crystal, symmetry, system, theory, remark, result
romarchite (stannous oxide), -, "Tl_Sn defect, substitution level 1/16", r2SCAN+rVV10, -, DOS near E_F (about ±0.4 eV) 0.077 states/eV per atom
Zr2Si, I4/mcm, "Li substituting for Zr, 1 in 16", OFR2, -, DOS near E_F (about ±0.4 eV) 0.685 states/eV per atom
Co6SiGe2, P-62m, -, PBEsol, -, DOS near E_F (about ±0.4 eV) 1.262 states/eV per atom; spin polarisation of the electronic states near the Fermi level -50.95 %; largest single-site spin moment (m_max) 0.938 μ_B
RhTaP, P31m, "C_i^0 defect, supercell of 27 atoms", TM, "doubtful: the average over energy may be far from the value at the Fermi level itself, and can even change the other way", DOS near E_F (about ±0.4 eV) 0.446 states/eV per atom